r²SCAN run on La6PAs5 (space group C2/m), +1.5% shear strain between [001] and [010] finished: mean nearest-neighbour distance = 3.065 Å, distance from lanthanum to the closest atom in its first coordination shell = 3.046 Å, d_max from La to its first coordination shell = 3.124 Å
v2-sregTM run on Ir6MnRu (space group No. 123) finished: total magnetic moment per atom = 0.00 Bohr magnetons per atom